First-principles data

We ran r2SCAN, against HSE06's band edges on substitutional beryllium on the aluminum site (Be_Al) in YAM (P2_1/c) and found that its defect's donor level, below the conduction-band bottom is 4.55 eV, its defect's acceptor level, above the valence-band top is 1.48 eV, its defect's deepest level, from the nearer band edge is 1.48 eV, its peak of the defect's emission is 2.83 eV and its defect's classical barrier to capture is 1.14 eV.
We ran r²SCAN on the scandium niobium germanide Sc2Nb3Ge3 (Amm2) and found that its net magnetic moment is 0.00 μB per atom.
When Mg2ZrRh3 intermetallic (P-3m1) is calculated with r²SCAN, the formation energy is -0.76 eV per atom.
We ran r²SCAN on triiron aluminide (R-3m) and found that its mean energy of a set of vacancies is 1.66 eV.
We ran r2SCAN+rVV10 on the sodium erbium scandium bromide Na24Er7ScBr48 (P-1) and found that its bulk modulus is 22 GPa.
We ran r²SCAN on Y11Pd4Cd9 intermetallic (Cmmm) and found that its shear modulus is 30 GPa and its Young's modulus is 78 GPa.
When a neutral Te vacancy in Sc2GeTe4 (C2/m) (Te-rich) is calculated with r²SCAN, the formation energy is 2.66 eV.
When the (110) surface of Ga2GeTe (I-42d) is calculated with the study of adsorption in HSE06 (starting from r2SCAN's structures), the adsorption energy of CO by HSE06 is -0.18 eV.